Computed values

Zr$_{4}$CrZn$_{3}$ [P4/mmm] / HISS / calculated electronic band gap 0.00 eV
TlF, (010) film, about 9 Å thick / LDA / calculated electronic band gap 2.68 eV
FeNi$_{5}$Ga$_{2}$ [I4/mmm], (100) facet, d$_{slab}$ = 7.3 Å / HSE06 / calculated electronic band gap 0.00 eV
Ir$_{2}$ZnGa [P4/mmm], (110) facet, d$_{slab}$ = 10.6 Å / HSE06 / calculated electronic band gap 0.00 eV